Crystal & Space group & System & Theory & N(E) within ~0.2 eV of E$_F$ [states/eV per atom] \\
\hline
Sn$_4$Cu$_3$Au & P2/m, monoclinic & +1.5% (001) biaxial strain & PBEsol+D3(BJ)+SOC & 0.331 \\